crystal & symmetry & case & functional & calculated electronic band gap [eV] & lab value \\
\hline
hexagonal cesium thorate (Cs2ThO3) & P6_3/mcm & - & hybrid DFT (HSE06) & 3.70 & - \\
Cs2RbHgF5 & Cmmm & - & hybrid DFT (HSE06) & 3.66 & - \\
cubic SnNiY & F-43m & non-spin-polarized & DFT (r2SCAN) & 0.00 & - \\
LiAgI2 & P4/nmm & - & DD-RSH-CAM with spin-orbit coupling & 3.41 & - \\
hexagonal PbPt6KB2 & P6/mmm & - & DFT (r2SCAN) & 0.00 & - \\
tetragonal Sr2AsF & P4/nmm & - & DFT (r2SCAN) & 1.52 & - \\
tetragonal lithium selenide (Li2Se) & P4/nmm & - & HSEsol & 3.70 & - \\
rhombohedral ScCu3S3 & R-3 & - & DD-r2SCANH with spin-orbit coupling & 1.78 & ScCu3S3 (trigonal, P-3): band gap = 1.86 eV (thermal gap from conductivity) \\